According to r2SCAN-D4//PBE0-D3(BJ), the gas-phase reaction SnFCl3 → SnCl3 + F has a bond dissociation enthalpy, ΔH_298 of 443.1 kJ mol⁻¹. At the ωB97M-V//PBE0-D3(BJ) level, the gas-phase reaction CoCp(CO)(py) → CoCp(CO) + pyridine (py: pyridine) (remark: this method missed its lab check; a ground state's spin is unsure) shows a bond dissociation enthalpy, ΔH_298 of 61.7 kJ mol⁻¹, a Gibbs free energy of reaction at 298 K and 1 bar of 18 kJ mol⁻¹, a Gibbs free energy of reaction at 500 K and 1 bar of -15 kJ mol⁻¹ and a Gibbs free energy of reaction at 700 K and 1 bar of -47 kJ mol⁻¹. According to r2SCAN-D4//PBE0-D3(BJ), the gas-phase reaction SiCl3(NHEt) → SiCl3 + NHEt (remark: not checked against measurements) has a bond dissociation enthalpy, ΔH_298 of 399.1 kJ mol⁻¹. According to PBE0-D3(BJ), the gas-phase reaction Ga(CH2Ph)Cl2 → GaCl2 + CH2Ph (remark: not checked against measurements) has a bond dissociation enthalpy, ΔH_298 of 247.6 kJ mol⁻¹ and a reaction entropy at 298 K and 1 bar of 175 J/(mol K). At the PBE0-D3(BJ) level, the gas-phase reaction GaCl2(StBu) → GaCl2 + StBu (remark: not checked against measurements) shows a bond dissociation enthalpy, ΔH_298 of 317.8 kJ mol⁻¹ and a reaction entropy at 298 K and 1 bar of 184 J/(mol K). According to CCSD(T)//PBE0-D3(BJ), the gas-phase reaction Ti(MeCp)I3 → Ti(MeCp)I2 + I has a bond dissociation enthalpy, ΔH_298 of 232.1 kJ mol⁻¹. At the r2SCAN-D4//PBE0-D3(BJ) level, the gas-phase reaction BeMe2 → BeMe + Me (remark: not checked against measurements) shows a bond dissociation enthalpy, ΔH_298 of 362.1 kJ mol⁻¹. According to ωB97M-V//PBE0-D3(BJ), the gas-phase reaction SiH2(NH2Me) → SiH2 + MeNH2 (remark: not checked against measurements) has a bond dissociation enthalpy, ΔH_298 of 129.0 kJ mol⁻¹, a Gibbs free energy of reaction at 298 K and 1 bar of 86 kJ mol⁻¹, a Gibbs free energy of reaction at 500 K and 1 bar of 56 kJ mol⁻¹ and a Gibbs free energy of reaction at 700 K and 1 bar of 28 kJ mol⁻¹.